Within AM05, Sc3Ge2Cl (space group P-3m1) is found to have an average volume per atom of 20.5 Å³ per atom.